DFT results

Compound; Space group; System; Theory; Remark; Result
β-Ga2O3; C2/m; vacancy of Ga next to interstitial H, on the Ga site with 4 O neighbours at a mean 1.84 Å, net spin 2 μB at charge +2 and 1 μB at charge +1; r²SCAN + one-dimensional multiphonon theory with HSE06 coupling; "the same atoms are lower as another defect; one vibration describes it poorly; from an extrapolated curve; other routes probably dominate; such values missed their lab check badly, and real capture can be far faster"; direct multiphonon-emission cross section for conduction-band electron capture at 300 K, q = +2 2.7e-16 cm²
monoclinic HfO2; -; (Vac_O–S_O) defect complex, 3-fold Hf-coordinated O site (mean distance 2.08 Å) and 3-fold Hf-coordinated O site (mean distance 2.08 Å), total magnetic moment 1 μB for q = +3 and 0 μB for q = +2, metastable configuration for q = +3; DD-r²SCAN + one-dimensional multiphonon theory with HSE06 coupling; "it has rearranged away from the named sites; one charge is never the lowest (negative U); the host also self-traps holes; from an extrapolated curve; other routes probably dominate; the repulsion is overstated; depends on where the coupling is taken; such values missed their lab check badly, and real capture can be far faster"; hole trapping cross-section at 300 K, direct multiphonon mechanism, trap charge +2 before capture 1.5e-21 cm²